First-principles data

HSE06 run on NaLi2PaS4 (P2/m) finished: calculated minimum vertical gap between the valence and conduction bands = 2.68 eV, calculated E_g^SOC = 2.51 eV, calculated lowest direct energy gap with spin–orbit effects = 2.55 eV
r2SCAN+rVV10 shifted to the HSE06 gap run on C19H14FNO2 (P-1) finished: refractive index at 589 nm for light polarized at 49° to b = 1.71, refractive index at 589 nm in another direction 49° from the b axis = 1.85, real part of the refractive index at 589 nm with the electric field 28° off the a axis = 2.21